Calculated properties

Calculations on the ZrSe2 monolayer supported on a polar α-In2Se3-like Al2Se3 monolayer (1×1 on 1×1 cells, the polar layer strained to fit, as the polar layer's dipole switches from away from ZrSe2 to toward it) with HSE06 on r2SCAN+rVV10 geometries (remark: not checked against measurements) yield a change in valence band offset (ZrSe2 VBM minus polar-layer VBM) of -1.911 eV, a change in conduction band alignment (CBM of ZrSe2 referenced to the polar layer's CBM) of -1.834 eV and a change in the average electrostatic potential at the ZrSe2 atoms relative to that at the polar-layer atoms of 1.886 V.